Formula & Method & Remark & ΔH_298K of reaction [kJ/mol] \\
\hline
gas-phase reaction Nb(CH3O)5 → NbO(CH3O)4 + CH3 & optB88-vdW//PBE0-D3(BJ) & not checked against measurements & 345.9 \\